First-principles data

Calculations on BaPtIn2Sn [I4mm] with r²SCAN yield a single-crystal elastic constant C11 of 97.5 GPa, a single-crystal elastic constant C12 of 30.2 GPa, a single-crystal elastic constant C13 of 52.5 GPa, a single-crystal elastic constant C33 of 97.6 GPa, a single-crystal elastic constant C44 of 24.7 GPa and a single-crystal elastic constant C66 of 27.5 GPa.
With r²SCAN, we obtain for monoclinic La₃InO₃ [C2/m] a single-crystal elastic constant C46 of 1.1 GPa.
With r2SCAN+rVV10, we obtain for monoclinic Sr₅P₈ [C2/m] a single-crystal elastic constant C46 of 11.8 GPa.
Calculations on monoclinic La₆GeAs₅ [C2/m] with r2SCAN+rVV10 yield a single-crystal elastic constant C46 of 17.2 GPa.
Calculations on orthorhombic BaGa₄Te₇ [Pmn2₁] with r2SCAN+rVV10 yield a single-crystal elastic constant C44 of 9.9 GPa, a single-crystal elastic constant C55 of 9.6 GPa and a single-crystal elastic constant C66 of 7.3 GPa.
With r²SCAN, we obtain for Ca2PdN [Cmcm] a single-crystal elastic constant C44 of 18.0 GPa, a single-crystal elastic constant C55 of 29.1 GPa and a single-crystal elastic constant C66 of 33.7 GPa.
Calculations on Sc6MgIn5 [Immm] with r²SCAN yield a single-crystal elastic constant C11 of 141 GPa, a single-crystal elastic constant C12 of 66.2 GPa, a single-crystal elastic constant C13 of 5.3 GPa, a single-crystal elastic constant C22 of 79.8 GPa, a single-crystal elastic constant C23 of 63.5 GPa and a single-crystal elastic constant C33 of 138 GPa.
With r²SCAN, we obtain for orthorhombic YbPtGa [Pnma] a single-crystal elastic constant C11 of 133 GPa, a single-crystal elastic constant C12 of 79.2 GPa, a single-crystal elastic constant C13 of 74.4 GPa, a single-crystal elastic constant C22 of 162 GPa, a single-crystal elastic constant C23 of 109 GPa and a single-crystal elastic constant C33 of 156 GPa.
With r²SCAN, we obtain for orthorhombic Nd₂SnS₅ [Pbam] a single-crystal elastic constant C44 of 56.9 GPa, a single-crystal elastic constant C55 of 48.2 GPa and a single-crystal elastic constant C66 of 23.5 GPa.
Calculations on ZrMn2 [P63/mmc] with r²SCAN yield a single-crystal elastic constant C11 of 194 GPa, a single-crystal elastic constant C12 of 33.2 GPa, a single-crystal elastic constant C13 of 28.7 GPa, a single-crystal elastic constant C33 of 196 GPa and a single-crystal elastic constant C44 of 76.3 GPa.
Calculations on monoclinic HgBeS₂ [Cm] with r²SCAN yield a single-crystal elastic constant C44 of 39.7 GPa, a single-crystal elastic constant C55 of 33.3 GPa, a single-crystal elastic constant C66 of 23.6 GPa, a single-crystal elastic constant C15 of 0.5 GPa, a single-crystal elastic constant C25 of 5.9 GPa and a single-crystal elastic constant C35 of -12.1 GPa.
Calculations on CuS2 [C2/m] with r²SCAN yield a single-crystal elastic constant C44 of 22.0 GPa, a single-crystal elastic constant C55 of 38.4 GPa, a single-crystal elastic constant C66 of 32.6 GPa, a single-crystal elastic constant C15 of -13.1 GPa, a single-crystal elastic constant C25 of 4.5 GPa and a single-crystal elastic constant C35 of 16.1 GPa.